Simulation summary

## tetragonal ScIn(PO$_{4}$)$_{2}$ [I$\bar{4}$m2, #119]
r²SCAN results
density: 4.50 g/cm³
energy above competing phases: 17 meV/atom
cohesive energy: 5.68 eV/atom

## tetragonal BaAc$_{2}$MgO$_{5}$ [I4/mcm, #140]
r²SCAN results
density: 7.73 g/cm³
energy above competing phases: 31 meV/atom
cohesive energy: 6.02 eV/atom

## monoclinic Zr$_{8}$Ir$_{8}$Ge$_{8}$O [Cm, #8], spin-restricted
r²SCAN results
density: 11.56 g/cm³
cohesive energy: 6.45 eV/atom
states at Fermi level: 0.491 per eV per atom

## HfNCl [P4/nmm]
r2SCAN+D4 results
density: 5.52 g/cm³

## orthorhombic Cs$_{2}$ZnH$_{4}$ [Pnma, #62]
r²SCAN results
density: 3.72 g/cm³
energy above competing phases: -47 meV/atom
cohesive energy: 2.08 eV/atom

## trigonal Na$_{2}$PbCl$_{6}$ [P312, #149]
r2SCAN+rVV10 results
density: 3.27 g/cm³
energy above competing phases: 37 meV/atom
cohesive energy: 2.92 eV/atom

## trigonal ScCu$_{2}$TlP$_{2}$ [P$\bar{3}$m1, #164]
r²SCAN results
density: 6.56 g/cm³
cohesive energy: 4.05 eV/atom
states at Fermi level: 0.181 per eV per atom

## cubic RbBaPt$_{4}$ [F$\bar{4}$3m, #216]
r²SCAN results
density: 13.32 g/cm³
energy above competing phases: 12 meV/atom
cohesive energy: 4.81 eV/atom
states at Fermi level: 0.29 per eV per atom

## Ni2ErSi2 [I4/mmm, #139]
r²SCAN results
density: 7.81 g/cm³
energy above competing phases: -76 meV/atom
states at Fermi level: 0.60 per eV per atom

## LaPd2B2C [I4/mmm]
r²SCAN results
density: 7.93 g/cm³
energy above competing phases: 29 meV/atom
cohesive energy: 5.93 eV/atom
states at Fermi level: 0.32 per eV per atom

## perovskite SmRhO$_{3}$
r²SCAN results
density: 8.44 g/cm³
energy above competing phases: -64 meV/atom

## orthorhombic Ru$_{4}$SiP [Pmc2$_{1}$, #26]
r²SCAN results
density: 9.71 g/cm³
energy above competing phases: 26 meV/atom
cohesive energy: 5.97 eV/atom
states at Fermi level: 0.70 per eV per atom

## orthorhombic Rb$_{3}$TlAs$_{2}$ [Ibam, #72]
r2SCAN+rVV10 results
density: 4.59 g/cm³
cohesive energy: 2.28 eV/atom

## tetragonal Ba$_{2}$MgAl$_{4}$Si [P4mm, #99]
GGA-PBE results
density: 3.52 g/cm³
cohesive energy: 3.25 eV/atom
states at Fermi level: 0.22 per eV per atom

## trigonal La$_{2}$SbI$_{2}$ [P$\bar{3}$m1, #164]
vdW-DF-cx results
density: 5.66 g/cm³
energy above competing phases: -17 meV/atom
states at Fermi level: 0.39 per eV per atom

## tetragonal ZnS$_{2}$ [P$\bar{4}$2$_{1}$m, #113]
r²SCAN results
density: 3.35 g/cm³
energy above competing phases: 150 meV/atom
cohesive energy: 2.96 eV/atom